Simulation summary

Calculations on orthorhombic FeNa6F8 [Immm, No. 71] with r2SCAN+U yield a m_e* of 0.58 mₑ.
Calculations on Rb4CuAuP2 [C2/m] with r2SCAN+rVV10 yield a m_e* of 0.40 mₑ.
With r2SCAN+rVV10, we obtain for CoSeCl [P3m1] a m_e* of 1.30 mₑ.
Calculations on monoclinic InTlRb2O4 [P2/m, No. 10] with DFT-r2SCAN yield a m_e* of 0.32 mₑ.